Calculated properties

InGaSb2 (#21), substitutional Sn impurity at the In site (site 2 of 2), 1 of 9 replaced | DFT (r2SCAN) (remark: doubtful: the cells may differ in a second way, such as a distortion that only some of them made, so their differences needn't come from the stated change) | DOS within ~0.4 eV of E_F: 0.405 states/eV per atom
Ba3MgGe2 (Ibam), (010) surface, 7.7 Å film | DFT (PBEsol) | surface energy per unit area: 0.43 J/m2
MgSc5N6 (#12), (010) surface plane, 4.7 Å thick film | r2SCAN+rVV10 | work function Φ: 3.85 eV
Ti2IrRh5 (#139) | DFT (PBEsol) | atomic volume: 13.8 Å³ per atom
MgInVCl6 (#149), neutral vanadium interstitial, 27-atom host supercell, chemical potentials taken from the elemental phases | r2SCAN+rVV10 (remark: doubtful: it includes the strain energy of another functional's geometry) | defect formation enthalpy ΔH_f: -2.02 eV
La4Ge3 (#220), neutral Ge vacancy, periodic cell with 28 atoms | M11-L (remark: doubtful) | DOS within ~0.4 eV of E_F: 0.772 states/eV per atom
LaAg8Te6 (#148), (10-11) surface plane, 12.6 Å thick film | hybrid DFT (HSE06) | calculated energy gap: 0.00 eV
Hf3Pd3BiSb2 (#189) | DFT (PBEsol) (remark: doubtful: the cell and its end members may not have kept one structure) | energy relative to the composition-weighted average of HfPdSb and HfPdBi in their P-62m forms: -13.92 meV atom⁻¹
Au2Ag (#63), (100) surface plane, 10.2 Å thick film | WC (remark: doubtful: it includes the strain energy of another functional's geometry) | surface energy per unit area: 1.14 J/m2
Ba8Bi5Se (I-4), neutral Bi vacancy (site 1 of 2), 28-atom cell, from the pure elements | N12 (remark: doubtful: it includes the strain energy of another functional's geometry) | defect formation enthalpy ΔH_f: 1.23 eV
In4Te2SeS (#160), substitutional Al impurity at the In site (site 1 of 4), 1 of 16 replaced | r2SCAN+D3(BJ) | substitutional energy: -0.10 eV
ScTiIr (#189), (10-10) surface plane, 15.0 Å thick film | hybrid DFT (HSE06) | calculated energy gap: 0.00 eV
CaAg3In (I4mm), (100) surface, 4.1 Å film | rev-vdW-DF2 | work function Φ: 3.62 eV
Y2PtAl6Ge4 (#166), substitutional As impurity at the Ge site (7-fold site), 1 of 16 replaced | DFT (PBEsol) (remark: doubtful) | substitutional energy: -0.29 eV
Ti3Nb2C4 (#12), substitutional N impurity at the C site (next to 1 Nb and 5 Ti), 1 of 12 replaced | hybrid DFT (HSE06) | DOS within ~0.4 eV of E_F: 0.284 states/eV per atom
TiNiSb (#216), (110) surface plane, 12.5 Å thick film | DFT (PBEsol) | calculated energy gap: 0.00 eV
perovskite YTiO3 (#62), substitutional Sc impurity at the Y site, 1 of 8 replaced | DFT (PBEsol) | DOS within ~0.4 eV of E_F: 0.397 states/eV per atom | spin polarisation in the vicinity of the Fermi level: 60.03 % | net spin magnetic moment per cell: 7.962 μ_B | maximum atom-resolved spin moment: 0.674 μ_B
Mo3S3SeTe2 (#8), 2D slab, 2-layer | r2SCAN+rVV10 (remark: doubtful) | E_vac − E_CBM: 3.54 eV
InGaTeS5 (#1) | mBJ (remark: doubtful) | CBM effective mass: 1.37 m_e
Fe4CoAl5 (#123), neutral Al vacancy (site 2 of 3), periodic cell with 40 atoms | DFT (PBEsol) (remark: doubtful) | DOS within ~0.4 eV of E_F: 1.007 states/eV per atom
Ta2Si (ditantalum silicide) (#140), substitutional Nb impurity at the Si site, 1 of 8 replaced | DFT (PBEsol) | substitutional energy: 3.98 eV
orthorhombic antiperovskite Sr3SiO, (100) surface plane, 14.1 Å thick film | BEEF-vdW | IP: 2.20 eV
K2CrOF5 (#15), neutral He interstitial, 36-atom host supercell, chemical potentials taken from the elemental phases | r2SCAN+rVV10 (remark: doubtful: it includes the strain energy of another functional's geometry) | defect formation enthalpy ΔH_f: 0.30 eV
Ti3Ni3Ge2Si (#189), (10-10) surface plane, 16.0 Å thick film | BEEF-vdW | work function Φ: 3.91 eV